Computed values

| Formula | Symmetry | Method | Calculated min. direct gap [eV] |
|---|---|---|---|
| CsCuS | #63 | DFT-HSE06 | 2.696 |